We ran DFT (PBEsol) on Y2Sc2BiSe3 [Cmmm, no. 65] and found that its lowest zone-center optical phonon frequency (negative if imaginary) is 54.40 cm-1.
We ran r2SCAN+D3(BJ) on C20H18F2N2O4 [P-1, no. 2] (at 0.5 GPa) and found that its lowest zone-center optical phonon frequency (negative if imaginary) is 47.18 cm-1.
We ran DFT (PBEsol) on AgBSe2 [I-42d, no. 122] and found that its lowest zone-center optical phonon frequency (negative if imaginary) is 22.13 cm-1, its relative permittivity εr (electronic contribution, averaged over directions) is 9.375 and its long-wavelength index of refraction (isotropic average) is 3.062.
We ran rVV10 on Ir2RhCo4Ni [P4/mmm, no. 123] (remark: doubtful) and found that its lowest zone-center optical phonon frequency (negative if imaginary) is 100.9 cm-1.
When Hg2PbSiP4 [I-4, no. 82] is calculated with PET-OMAD-S+D3(BJ) (machine-learned potential), the lowest zone-center optical phonon frequency (negative if imaginary) is 35.79 cm-1.
When CoB [P63/mmc, no. 194] is calculated with MACE-MPA-0 (machine-learned potential), the lowest zone-center optical phonon frequency (negative if imaginary) is 239.3 cm-1.
We ran PET-OMat-S (machine-learned potential) on In5P3As2 [C2, no. 5] and found that its lowest zone-center optical phonon frequency (negative if imaginary) is 65.68 cm-1.
When LaCuCdAs2 [P3m1, no. 156] is calculated with PET-OMAD-S (machine-learned potential), the lowest zone-center optical phonon frequency (negative if imaginary) is 57.37 cm-1.
We ran MACE-MPA-0 (machine-learned potential) on La3YSc2O9 [P3m1, no. 156] and found that its lowest zone-center optical phonon frequency (negative if imaginary) is 32.08 cm-1.
When Ni4Au2Ag3 [C2/m, no. 12] is calculated with PET-OMat-S (machine-learned potential), the lowest zone-center optical phonon frequency (negative if imaginary) is 57.68 cm-1.
When SnZrTi2O8 [P422, no. 89] is calculated with CHGNet 0.3.0 (machine-learned potential), the lowest zone-center optical phonon frequency (negative if imaginary) is 83.46 cm-1.
We ran DFT (PBEsol) on Ca6Tl2O [Fm-3m, no. 225] and found that its lowest zone-center optical phonon frequency (negative if imaginary) is -40.97 cm-1.